DFT results

[r2SCAN+rVV10] single Ag atom on suspended single-layer 1H-WSe2 with one V_Se in the top face, adsorbed from above (remark: this method missed its lab check): z (mid-plane of the sheet = 0) = 2.07 Å
[harmonic transition-state theory on RPBE//rev-vdW-DF2] reaction step Ta(NH)Cl3(ad) → Ta(HCl)NCl2(ad) over ε-TaN(10-11) with nitrogen termination (remark: no saddle, and the path may rise further): log₁₀ of the forward rate constant kf (s⁻¹) at 200 °C = -7.7, log₁₀ of the forward rate constant kf (s⁻¹) at 300 °C = -3.9, log₁₀ of the forward rate constant kf (s⁻¹) at 400 °C = -1.2, log10(k_rev/s⁻¹) at 300 °C = 8.4